DFT results

r²SCAN predicts that PtBiSb(001) surface (P213, cubic) (film 13.2 angstroms in thickness) has a WF of 4.5 eV.

r2SCAN+rVV10 predicts that VNi3 (P63/mmc, hexagonal) has a D(E) averaged from about 0.2 eV below to about 0.2 eV above EF of 0.807 states/eV per atom.

r2SCAN+rVV10+SOC gives LaYCu2 (Fm-3m) a D(E) averaged from about 0.4 eV below to about 0.4 eV above EF of 0.754 states/eV per atom.

GGA-PBEsol gives Au2AgZn (R-3m, rhombohedral) an average volume per atom of 16 Å³ per atom.

PET-MAD-S 1.6 (machine-learned potential) gives ScTi7As8 (Cm, monoclinic) a bulk modulus K of 107 GPa.

r2SCAN+D3(BJ)+SOC gives BaSr2Te2S (C2/c, monoclinic) an average volume per atom of 36 Å³ per atom.

PET-OMat-S (machine-learned potential) predicts that LuInSc2Tl4Se8 (C2/m, monoclinic) has a bulk modulus K of 41 GPa.

LDA predicts that Y4SbBi3 (P2/c) (remark: doubtful) has a D(E) averaged from about 0.4 eV below to about 0.4 eV above EF of 0.160 states/eV per atom.

r2SCAN+D3(BJ)-ATM gives SrLaCuTe3(010) surface (P21/m, monoclinic) (film 8.7 angstroms in thickness) an ionisation energy of 4.8 eV.

OFR2 predicts that Ti4Ru5Al (P4/mmm, tetragonal) (remark: doubtful: it includes the strain energy of another functional's geometry) has a formation energy per atom of -0.8 eV/atom.

r2SCAN+SOC predicts that a neutral Nb vacancy in CaTiNbIr2 (I-4m2) (25-atom cell, from the pure elements) has an E_f of 3.2 eV.

GGA-PBEsol predicts that CaLaTi2O6 (R32, rhombohedral) has a D(E) averaged from about 0.4 eV below to about 0.4 eV above EF of 0.288 states/eV per atom.